{"formula": "Sc1 Ti1", "sg": "P-6m2", "case": "superlattice with a 1 + 1 repeat", "xc": "DFT (PBEsol)", "mean density of states in a window of roughly ±0.4 eV centred on EF [states/eV per atom]": 1.409, "Hill shear modulus [GPa]": 48.10, "Young's modulus (Voigt–Reuss–Hill average) [GPa]": 120.7, "maximum zone-centre phonon frequency ω_max of the modelled cell [cm^-1]": 202.2, "direction-averaged Drude plasma frequency [eV]": 3.459, "basal-plane Drude plasma energy ħω_p [eV]": 3.453}